Computed values

r²SCAN+rVV10 predicts that the reaction O-H* + O-Hf(OMe)3* → (O)2Hf(OMe)2* + MeOH (later ligand exchange; following O-H* + Hf(OMe)4 → O-Hf(OMe)3* + MeOH; the grafted Hf is bonded to two O of the surface) on hydroxylated monoclinic HfO2(-111) surface with terminal and bridging OH densities of 2.3 and 2.3 nm⁻², respectively (1.31 nm² cell) has a Bader charge on the reacting H atom in the transition state of 0.65 e and a Bader charge on the reacting Hf atom in the transition state of 2.58 e. r²SCAN+rVV10 predicts that the reaction [C4H10N]H* + Hf(NMe2)4 → [C4H10N]Hf(NMe2)3* + HNMe2 (Hf(NMe2)4 = tetrakis(dimethylamido)hafnium) at a full inhibitor layer of butylamine (bound by BuNH2 → C4H11N*; 1.7 per nm²), less one molecule per cell, on amorphous Si3N4 with 4.3×10¹⁴ cm⁻² NH2 and 4.3×10¹⁴ cm⁻² NH (1.16 nm² cell) (remark: one patch of a glass that a learned potential made; the slab has a lower form) has a Bader charge on the reacting H atom in the transition state of 0.49 e and a Bader charge on the reacting Hf atom in the transition state of 2.39 e. r²SCAN+rVV10 gives the reaction Si-H* + SiMe3(NMe2) → Si-NMe2* + SiHMe3 (SiMe3(NMe2) = (dimethylamino)trimethylsilane) on α-cristobalite SiO2(101) with 4.9 Si-H per nm² (1.63 nm² cell) a Bader charge on the reacting H atom in the transition state of -0.73 e and a Bader charge on the reacting N atom in the transition state of -1.52 e.